First-principles data

r²SCAN run on In6 O12 W1 in R-3, no. 148, constrained to the Tl6WO12 lattice finished: mean distance to the nearest neighbour = 2.069 Å, mean distance from the In site to its 6 nearest neighbours = 2.273 Å